DFT results

2H-SeZn
functional: RPA@r²SCAN
relative energy vs. the sphalerite-type polymorph: 5.60 meV/atom